Computed values

C$_9$H$_6$Cu$_3$O$_9$ (space group P2$_1$/m) by r2SCAN+rVV10 → magnetic moment 0.04 μB/atom
SrCaCuO$_3$ (space group Imm2) by r2SCAN+U → magnetic moment 0.00 μB/atom